First-principles data

crystal	symmetry	case	method	remark	⁶⁷Zn isotropic hyperfine interaction A_iso [MHz]	Zn-67 anisotropic HFCC A_dip (A∥ = A_iso + 2A_dip) [MHz]
wurtzite ZnO	No. 186	aluminum-for-zinc substitution adjacent to a copper-for-zinc substitution, charge +1, spin 1/2, about Cs symmetry, nucleus: Zn with 4 O at 1.97 to 1.99 Å, 3.18 Å from the atom with the most spin, mean of 2 alike	r²SCAN on HSE06 geometries	the isotropic part lacks core polarization	-2.56	-0.35
bixbyite In2O3	-	fluorine-for-oxygen substitution adjacent to a zinc-for-indium substitution, charge +1, spin 1/2, on the In site with 6 O at a mean 2.19 Å, about C1 symmetry, nucleus: Zn with 5 O at 2.04 to 2.12 Å, part of the defect, 2.06 Å from the atom with the most spin	DD-PBE0 on HSE06 geometries	the isotropic part lacks core polarization	-60.0	-4.52
alpha-Al2O3	No. 167	fluorine-for-oxygen substitution adjacent to a zinc-for-aluminum substitution, charge -1, spin 1/2, about C1 symmetry, nucleus: Zn with 3 O at 1.93 to 2.24 Å and 1 F at 2.06 Å, part of the defect and with the most spin	HSE	this charge is never the stable one; the isotropic part lacks core polarization	437	7.27
wurtzite GaN	No. 186	arsenic-for-nitrogen substitution adjacent to a zinc-for-gallium substitution, charge 0, spin 1/2, about Cs symmetry, nucleus: Zn with 3 N at 1.96 Å and 1 As at 2.37 Å, part of the defect, 2.37 Å from the atom with the most spin	PBEsol on HSE06 geometries	the isotropic part lacks core polarization	-14.2	11.5